1. Hf4Pd15In (P4/mmm, No. 123): DFT (r2SCAN) plasma frequency 2.59 eV, rms Fermi velocity 6.63 ×10⁵ m/s, resistivity times mean free path 52.9 ×10⁻¹⁶ Ω m², lowest plasma frequency 2.30 eV, highest plasma frequency 2.72 eV, resistivity times mean free path along best axis 44.3 ×10⁻¹⁶ Ω m²
2. CrTi6O12 (P-1, No. 2): r²SCAN+U electron effective mass 11.00 electron masses
3. RbAcVS4 (P2_1/m, No. 11): r²SCAN+rVV10 largest spin moment within a sphere 0.82 μB
4. RbScAs2O7 (P2_1/c, No. 14): r²SCAN shifted to the HSE06 gap refractive index at 589 nm (at 12° from a) 1.68, refractive index at 589 nm (along b) 1.69, refractive index at 589 nm (at 29° from c) 1.71